With transition-state theory on HSE06-D3(BJ)//r²SCAN+rVV10, we obtain for trimethylgallium adsorbed on amorphous SiO2 with 4.1 OH per nm² (1.45 nm² cell, gas at 10 Pa) (remark: not checked against measurements; one patch of a glass that a learned potential made; the slab has a lower form) a log10 of the fractional coverage of physisorbed or chemisorbed intact molecules in equilibrium with the gas at 250 °C, not counting reactions of -7.6.
With transition-state theory on optB88-vdW//r²SCAN+rVV10, we obtain for AsH3 adsorbed on amorphous Si3N4 surface with 4.3 NH2 nm⁻² and 4.3 NH nm⁻² (at a gas pressure of 10 Pa, in a 1.16 nm² simulation cell) (remark: not checked against measurements; one patch of a glass that a learned potential made; the slab has a lower form) a log10 of the fractional coverage of physisorbed or chemisorbed intact molecules in equilibrium with the gas at 250 °C, not counting reactions of -7.7.
Calculations on tricarbonyl(trimethylenemethane)ruthenium adsorbed on clean W(110) (at a gas pressure of 10 Pa, in a 1.13 nm² simulation cell) with transition-state theory on rev-vdW-DF2//r²SCAN+rVV10 (remark: this method missed its lab check on desorption; the adsorbed molecule has a nearly broken bond) yield a log10 of the fractional coverage of physisorbed or chemisorbed intact molecules in equilibrium with the gas at 250 °C, not counting reactions of 0.0.
Calculations on butanethiol adsorbed on chlorinated monoclinic HfO2(-111) surface with 2.3 terminal and 6.9 bridging Cl atoms per nm² (at a gas pressure of 10 Pa, in a 1.31 nm² simulation cell) with transition-state theory on r²SCAN+rVV10 (remark: not checked against measurements; includes the strain of a crowded layer) yield a log10 of the fractional coverage of physisorbed or chemisorbed intact molecules in equilibrium with the gas at 250 °C, not counting reactions of -8.5.
Calculations on MoCl5 adsorbed on a full inhibitor layer of 1,2,4-triazole (bound by triazole + OH* → C2H2N3* + H2O; 2.7 per nm²) on a-Al2O3 (7.2 OH/nm²) (at a gas pressure of 10 Pa, in a 1.11 nm² simulation cell) with transition-state theory on HSE06-D3(BJ)//r²SCAN+rVV10 (remark: not checked against measurements; one patch of a glass that a learned potential made; the slab has a lower form; with estimated vibrations) yield a log10 of the fractional coverage of physisorbed or chemisorbed intact molecules in equilibrium with the gas at 400 °C, not counting reactions of -0.7.
Calculations on tetrakis(dimethylamido)hafnium adsorbed on a full inhibitor layer of butanethiol (bound by BuSH → C4H9S* + ½ H2; 5.7 per nm²) on clean Ru(0001) (at a gas pressure of 10 Pa, in a 1.57 nm² simulation cell) with transition-state theory on optB88-vdW//r²SCAN+rVV10 (remark: not checked against measurements; with estimated vibrations) yield a log10 of the fractional coverage of physisorbed or chemisorbed intact molecules in equilibrium with the gas at 250 °C, not counting reactions of -8.8.
Calculations on trimethoxy(propyl)silane adsorbed on hydroxylated monoclinic ZrO2(-111) with 4.5 bridging OH nm⁻² (at a gas pressure of 10 Pa, in a 1.33 nm² simulation cell) with transition-state theory on rev-vdW-DF2//r²SCAN+rVV10 (remark: not checked against measurements; includes a rearrangement of the surface) yield a log10 of the fractional coverage of physisorbed or chemisorbed intact molecules in equilibrium with the gas at 250 °C, not counting reactions of -2.6.
Calculations on AsH3 adsorbed on Si0.5Ge0.5(100)-(2×1):Cl (1 Cl per dimer atom) (at a gas pressure of 10 Pa, in a 1.22 nm² simulation cell) with transition-state theory on optB88-vdW//r²SCAN+rVV10 (remark: not checked against measurements; one random arrangement of the alloy) yield a log10 of the fractional coverage of physisorbed or chemisorbed intact molecules in equilibrium with the gas at 250 °C, not counting reactions of -8.5.